Formula	System	Theory	Remark	log10 of the high-pressure-limit rate constant (cm³ molecule⁻¹ s⁻¹) at 100 °C	log10 of the high-pressure-limit rate constant (cm³ molecule⁻¹ s⁻¹) at 200 °C	log10 of the high-pressure-limit rate constant (cm³ molecule⁻¹ s⁻¹) at 300 °C	log10 of the high-pressure-limit rate constant (cm³ molecule⁻¹ s⁻¹) at 400 °C
the gas-phase protolysis SiH3N(CH3)2 + HBr → SiH2BrN(CH3)2 + H2	-	transition-state theory with Eckart tunneling on PBE0-D3(BJ)//ωB97X-D3(BJ)	the same calculation in ωB97M-V missed its lab check on rates	-25.9	-23.3	-21.5	-20.3
reaction Nb(CH<sub>3</sub>O)<sub>5</sub>(g) + SiH<sub>3</sub>N(CH<sub>3</sub>)<sub>2</sub>(g) → Nb(N(CH<sub>3</sub>)<sub>2</sub>)(CH<sub>3</sub>O)<sub>4</sub>(g) + SiH<sub>3</sub>OCH<sub>3</sub>(g) (ligand exchange)	-	transition-state theory with Eckart tunneling on ωB97M-V//ωB97X-D3(BJ)	not checked against measurements; overstated, as the saddle lies below the reactants	-15.8	-16.0	-16.1	-16.1
the gas-phase protolysis RuOF4 + CH3OH → RuO(CH3O)F3 + HF	-	transition-state theory with Eckart tunneling on r2SCAN-D4//ωB97X-D3(BJ)	the same calculation in ωB97M-V missed its lab check on rates; overstated, as the saddle lies below the reactants	-11.0	-11.7	-12.0	-12.3
gas-phase reaction Ru(cyclo[CHCHCHCHN])(EtCp) + Si(OH)3(Si(OH)3) → Ru(Si(OH)3)(EtCp) + Si(OH)3(cyclo[NCHCHCHCH])	second reactant: a molecular model of an oxygen vacancy, which is an Si-Si bond; surface modeled: silica	transition-state theory with Eckart tunneling on ωB97M-V//ωB97X-D3(BJ)	not checked against measurements; in ωB97M-V at 300 °C it's limited by the products' separation, so only an upper bound; the new group bends back onto the metal, which a surface may not allow; another of the model's groups binds in the highest saddle, which may lie too low	-27.8	-23.8	-21.2	-19.9
ligand redistribution Rh(CH<sub>2</sub>CHCH<sub>2</sub>)(CO)<sub>2</sub>(g) + In(CH<sub>3</sub>)<sub>3</sub>(g) → Rh(CH<sub>3</sub>)(CO)<sub>2</sub>(g) + In(CH<sub>2</sub>CHCH<sub>2</sub>)(CH<sub>3</sub>)<sub>2</sub>(g)	-	transition-state theory with Eckart tunneling on r2SCAN-D4//ωB97X-D3(BJ)	not checked against measurements; in ωB97M-V at 300 °C it's limited by the products' separation, so only an upper bound	-30.2	-25.6	-22.5	-20.4
ligand redistribution RhF<sub>6</sub>(g) + TiCl<sub>4</sub>(g) → RhClF<sub>5</sub>(g) + TiCl<sub>3</sub>F(g)	-	transition-state theory with Eckart tunneling on r2SCAN-D4//ωB97X-D3(BJ)	not checked against measurements; in ωB97M-V at 300 °C it's limited by collisions, so only an upper bound; overstated, as the saddle lies below the reactants; the pair may be trapped as a complex	-15.4	-15.0	-14.7	-14.5
ligand redistribution W(CH<sub>3</sub>)<sub>3</sub>F<sub>3</sub>(g) + Al(CH<sub>3</sub>)<sub>3</sub>(g) → W(CH<sub>3</sub>)<sub>4</sub>F<sub>2</sub>(g) + Al(CH<sub>3</sub>)<sub>2</sub>F(g)	-	transition-state theory with Eckart tunneling on ωB97M-V//ωB97X-D3(BJ)	not checked against measurements; overstated, as the saddle lies below the reactants	-10.3	-11.5	-12.2	-12.8
the gas-phase protolysis In(CH3)2Cl + HCl → In(CH3)Cl2 + CH4	-	transition-state theory with Eckart tunneling on PBE0-D3(BJ)//ωB97X-D3(BJ)	the same calculation in ωB97M-V missed its lab check on rates	-16.5	-15.8	-15.3	-14.9
the gas-phase protolysis Al(C2H5)2I + HI → Al(C2H5)I2 + C2H6	-	transition-state theory with Eckart tunneling on CCSD(T)//ωB97X-D3(BJ)	the same calculation in ωB97M-V missed its lab check on rates; its basis overbinds saddles with such heavy atoms, so the barrier is probably too low	-14.9	-14.6	-14.4	-14.2
the gas-phase reaction Hf(MeCp)2(CH3)2 + SiF(OH)(OSiH3)2 → Hf(OSiF(OSiH3)2)(MeCp)2(CH3) + CH4	second reactant: a molecular model of a silanol beside a fluoride; surface modeled: silica	transition-state theory with Eckart tunneling on PW6B95-D3(BJ)//ωB97X-D3(BJ)	not checked against measurements; overstated, as the saddle lies below the reactants	-17.3	-17.4	-17.5	-17.6
gas-phase oxidative addition Ru(C2H5)Cp(CO) + PH3 → RuH(C2H5)(PH2)Cp(CO)	-	transition-state theory with Eckart tunneling on r2SCAN-D4//ωB97X-D3(BJ)	the same calculation in ωB97M-V missed its lab check on rates; overstated, as the saddle lies below the reactants; may be far slower at low pressure	-13.4	-13.4	-13.4	-13.3
gas-phase silylation Ir(hfac)(CO)2 + SiH4 → Ir(SiH3)(CO)2 + Hhfac	Hhfac: hexafluoroacetylacetone (enol), hfac: hexafluoroacetylacetonate	transition-state theory with Eckart tunneling on PW6B95-D3(BJ)//ωB97X-D3(BJ)	not checked against measurements	-24.8	-22.1	-20.4	-19.3